{"compound": "rock-salt YBi", "space_group": "Fm-3m, no. 225", "system": "neutral Y monovacancy, 32-atom host supercell", "method": "GGA-PBEsol", "DOS within ~0.4 eV of EF [states/eV per atom]": 0.295}
{"compound": "WSeS", "system": "sheet", "method": "GFN1-xTB (tight binding)", "computed largest Eg near the Fermi energy [eV]": 2.102, "computed energy gap between occupied and unoccupied states [eV]": 2.102}
{"compound": "Zn6Se2STe3", "space_group": "P31m, no. 157", "method": "GGA-PBEsol", "V/N [Å^3/atom]": 24.5}
{"compound": "Au", "system": "(111) surface plane, 7.1 Å thick", "method": "PW91", "DOS within ~0.2 eV of EF [states/eV per atom]": 0.315}
{"compound": "Ge7Si", "space_group": "R3", "system": "neutral Ge vacancy (site 2 of 3), 32-atom cell", "method": "GGA-PBEsol", "DOS within ~0.4 eV of EF [states/eV per atom]": 0.223}
{"compound": "AlNbO4", "space_group": "Pbcn, no. 60", "system": "(010) surface plane, 16.9 Å thick", "method": "PBE0", "computed minimum direct band gap [eV]": 4.991}
{"compound": "NbS2", "space_group": "P-3m1, no. 164", "system": "two-dimensional crystal, N = 2 layers", "method": "PBE+D2", "DOS within ~0.2 eV of EF [states/eV per atom]": 0.573}
{"compound": "Sn2Si3Ge5", "space_group": "C2", "method": "GGA-PBEsol", "unit-cell edge length a [Å]": 12.83, "cell length b [Å]": 5.760, "cell length c [Å]": 9.072}
{"compound": "Ge3Sn2SiN8", "space_group": "Pm, no. 6", "method": "GGA-PBEsol", "average nearest-neighbor distance around Si (CN = 4) [Å]": 1.774, "average nearest-neighbor distance around Sn (CN = 4) [Å]": 2.019}
{"compound": "Al4AsSb2P", "space_group": "Pm, no. 6", "method": "GLLB-SC", "computed largest Eg near the Fermi energy [eV]": 1.265, "computed energy gap between occupied and unoccupied states [eV]": 1.265}
{"compound": "SnSiO4", "space_group": "Cmmm", "system": "F substituting for O (3-fold site), 1 in 16", "method": "r2SCAN meta-GGA", "remark": "doubtful: it includes the strain energy of another functional's geometry", "substitutional energy [eV]": 1.93}
{"compound": "gamma-Si3N4", "space_group": "Fd-3m", "system": "Bi substituting for Si (6-fold site), 1 in 12", "method": "DFT-LDA", "remark": "doubtful: it includes the strain energy of another functional's geometry", "substitutional energy [eV]": 10.42}
{"compound": "ZrSiC2", "space_group": "P63mc, no. 186", "system": "(11-20) surface plane, 5.0 Å thick", "method": "GGA-PBE", "remark": "doubtful: the gap is so narrow that the bands may be crossed or inverted", "computed Eg [eV]": 0.12}
{"compound": "CdSiH6", "space_group": "R-3, no. 148", "system": "Ga atom occupying a Si lattice site, 1 out of 4", "method": "PET-OMat-S (machine-learned potential)", "substitutional energy [eV]": 1.07}
{"compound": "tetragonal ZrO2", "system": "(100) surface plane, 5.4 Å thick", "method": "GGA-PBEsol", "mean NN distance [Å]": 2.065, "vertical distance between the film's topmost and bottommost nuclei [Å]": 3.807, "minimum atomic pair distance r_min [Å]": 2.041}
{"compound": "Zr2Ir", "space_group": "I4/mcm, no. 140", "system": "Si atom occupying an Ir lattice site, 1 out of 8", "method": "GGA-PBEsol", "DOS within ~0.4 eV of EF [states/eV per atom]": 1.161}